Calculated properties

crystal, symmetry, method, Slack-model lattice thermal conductivity κL at 300 K [W/(m·K)]
Cs2RbBiF6, Fm-3m, Slack's formula on r2SCAN's elastic constants, 0.1
trigonal YLi2NaP2, P-3m1, Slack's formula on PBEsol's elastic constants, 28.6
rhombohedral MoNaO2, R-3m, Slack's formula on r2SCAN+U's elastic constants, 15.2
cubic PaRbS3, Pm-3m, Slack's formula on r2SCAN's elastic constants, 6.9
RhF6, R-3, Slack's formula on r2SCAN's elastic constants, 0.5
monoclinic CoFeO4H2, P21/c, Slack's formula on r2SCAN+U's elastic constants, 18.7
α-NaAlO2, R-3m, Slack's formula on r2SCAN's elastic constants, 62.8
RbAl2NbO6, P-31m, Slack's formula on r2SCAN+rVV10's elastic constants, 0.6